tetragonal ordered Hf₀.₅Ti₀.₅SiO₄ (I-4m2), -1.2% isotropic strain within the (001) plane by PET-OMat-S (machine-learned potential) -> total energy per atom referenced to zero strain 3.326 meV/atom, average in-plane stress (σxx + σyy)/2 (tensile > 0) -4.410 GPa